When gaseous TaClBr3 (name: tribromochlorotantalum) is calculated with binary-encounter-Bethe (BEB) theory on Hartree-Fock orbitals with an ωB97M-V threshold (remark: not checked against measurements; Hartree-Fock's electronic state may differ from DFT's), the total electron-impact ionization cross section at 8 eV is 0.0629 Å², the total electron-impact ionization cross section at 10 eV is 0.308 Å², the total electron-impact ionization cross section at 12 eV is 0.592 Å², the total electron-impact ionization cross section at 15 eV is 2.87 Å², the total electron-impact ionization cross section at 20 eV is 7.76 Å² and the total electron-impact ionization cross section at 30 eV is 13.5 Å².
When gaseous SiH2Ph (name: dihydrido(phenyl)silicon) is calculated with binary-encounter-Bethe (BEB) theory on Hartree-Fock orbitals with an ωB97M-V threshold (remark: not checked against measurements), the total electron-impact ionization cross section at 8 eV is 0.109 Å², the total electron-impact ionization cross section at 10 eV is 0.515 Å², the total electron-impact ionization cross section at 12 eV is 1.41 Å², the total electron-impact ionization cross section at 15 eV is 3.15 Å², the total electron-impact ionization cross section at 20 eV is 6.59 Å² and the total electron-impact ionization cross section at 30 eV is 11.7 Å².
When gaseous Ni(CO)2(NCMe) (name: (acetonitrile)dicarbonylnickel) is calculated with binary-encounter-Bethe (BEB) theory on Hartree-Fock orbitals with an ωB97M-V threshold (remark: not checked against measurements; its ionization threshold is unsure; Hartree-Fock's electronic state may differ from DFT's), the total electron-impact ionization cross section at 8 eV is 0.132 Å², the total electron-impact ionization cross section at 10 eV is 0.359 Å², the total electron-impact ionization cross section at 12 eV is 0.724 Å², the total electron-impact ionization cross section at 15 eV is 1.39 Å², the total electron-impact ionization cross section at 20 eV is 3.48 Å² and the total electron-impact ionization cross section at 30 eV is 7.84 Å².
We ran binary-encounter-Bethe (BEB) theory on Hartree-Fock orbitals with an ωB97M-V threshold on gaseous AlMe(OH) (name: hydroxo(methyl)aluminium) (remark: not checked against measurements) and found that its total electron-impact ionization cross section at 8 eV is 0.139 Å², its total electron-impact ionization cross section at 10 eV is 0.547 Å², its total electron-impact ionization cross section at 12 eV is 0.914 Å², its total electron-impact ionization cross section at 15 eV is 1.70 Å², its total electron-impact ionization cross section at 20 eV is 3.52 Å² and its total electron-impact ionization cross section at 30 eV is 5.92 Å².
When gaseous HfS (name: hafnium monosulfide) is calculated with binary-encounter-Bethe (BEB) theory on Hartree-Fock orbitals with an ωB97M-V threshold (remark: not checked against measurements; Hartree-Fock's electronic state may differ from DFT's), the total electron-impact ionization cross section at 8 eV is 0.0876 Å², the total electron-impact ionization cross section at 10 eV is 0.946 Å², the total electron-impact ionization cross section at 12 eV is 2.53 Å², the total electron-impact ionization cross section at 15 eV is 4.68 Å², the total electron-impact ionization cross section at 20 eV is 7.07 Å² and the total electron-impact ionization cross section at 30 eV is 9.34 Å².
We ran binary-encounter-Bethe (BEB) theory on Hartree-Fock orbitals with an ωB97M-V threshold on gaseous Sb(SiMe3)2 (name: bis(trimethylsilyl)antimony) (remark: not checked against measurements) and found that its total electron-impact ionization cross section at 8 eV is 0.265 Å², its total electron-impact ionization cross section at 10 eV is 1.53 Å², its total electron-impact ionization cross section at 12 eV is 3.05 Å², its total electron-impact ionization cross section at 15 eV is 6.05 Å², its total electron-impact ionization cross section at 20 eV is 13.0 Å² and its total electron-impact ionization cross section at 30 eV is 22.1 Å².
When gaseous RuEt (name: ethylruthenium) is calculated with binary-encounter-Bethe (BEB) theory on Hartree-Fock orbitals with an ωB97M-V threshold (remark: not checked against measurements; Hartree-Fock's electronic state may differ from DFT's; a species has a lower, rearranged form), the total electron-impact ionization cross section at 8 eV is 0.123 Å², the total electron-impact ionization cross section at 10 eV is 0.592 Å², the total electron-impact ionization cross section at 12 eV is 1.38 Å², the total electron-impact ionization cross section at 15 eV is 2.95 Å², the total electron-impact ionization cross section at 20 eV is 5.68 Å² and the total electron-impact ionization cross section at 30 eV is 9.16 Å².
We ran binary-encounter-Bethe (BEB) theory on Hartree-Fock orbitals with an ωB97M-V threshold on gaseous RhCp(CO)(PMe3) (name: carbonyl(cyclopentadienyl)(trimethylphosphine)rhodium) (remark: not checked against measurements; Hartree-Fock's electronic state may differ from DFT's) and found that its total electron-impact ionization cross section at 8 eV is 0.390 Å², its total electron-impact ionization cross section at 10 eV is 1.24 Å², its total electron-impact ionization cross section at 12 eV is 2.56 Å², its total electron-impact ionization cross section at 15 eV is 5.15 Å², its total electron-impact ionization cross section at 20 eV is 11.3 Å² and its total electron-impact ionization cross section at 30 eV is 20.8 Å².
When gaseous SiMe(NMe2)2 (name: bis(dimethylamido)(methyl)silicon) is calculated with binary-encounter-Bethe (BEB) theory on Hartree-Fock orbitals with an ωB97M-V threshold (remark: not checked against measurements), the total electron-impact ionization cross section at 8 eV is 0.371 Å², the total electron-impact ionization cross section at 10 eV is 0.867 Å², the total electron-impact ionization cross section at 12 eV is 1.66 Å², the total electron-impact ionization cross section at 15 eV is 3.28 Å², the total electron-impact ionization cross section at 20 eV is 7.83 Å² and the total electron-impact ionization cross section at 30 eV is 14.7 Å².
We ran binary-encounter-Bethe (BEB) theory on Hartree-Fock orbitals with an ωB97M-V threshold on gaseous PtMe3 (name: trimethylplatinum) (remark: not checked against measurements; Hartree-Fock's electronic state may differ from DFT's) and found that its total electron-impact ionization cross section at 8 eV is 0.0488 Å², its total electron-impact ionization cross section at 10 eV is 0.278 Å², its total electron-impact ionization cross section at 12 eV is 0.754 Å², its total electron-impact ionization cross section at 15 eV is 2.15 Å², its total electron-impact ionization cross section at 20 eV is 5.62 Å² and its total electron-impact ionization cross section at 30 eV is 10.4 Å².
When gaseous IrCp(chd) (name: (1,3-cyclohexadiene)(cyclopentadienyl)iridium) is calculated with binary-encounter-Bethe (BEB) theory on Hartree-Fock orbitals with an ωB97M-V threshold (remark: not checked against measurements; Hartree-Fock's electronic state may differ from DFT's), the total electron-impact ionization cross section at 8 eV is 0.202 Å², the total electron-impact ionization cross section at 10 eV is 1.04 Å², the total electron-impact ionization cross section at 12 eV is 2.69 Å², the total electron-impact ionization cross section at 15 eV is 5.88 Å², the total electron-impact ionization cross section at 20 eV is 12.2 Å² and the total electron-impact ionization cross section at 30 eV is 21.6 Å².
We ran binary-encounter-Bethe (BEB) theory on Hartree-Fock orbitals with an ωB97M-V threshold on gaseous Ir(CO)(NH3) (name: ammine(carbonyl)iridium) (remark: not checked against measurements; Hartree-Fock's electronic state may differ from DFT's) and found that its total electron-impact ionization cross section at 8 eV is 0.0766 Å², its total electron-impact ionization cross section at 10 eV is 0.688 Å², its total electron-impact ionization cross section at 12 eV is 1.78 Å², its total electron-impact ionization cross section at 15 eV is 3.29 Å², its total electron-impact ionization cross section at 20 eV is 5.63 Å² and its total electron-impact ionization cross section at 30 eV is 9.17 Å².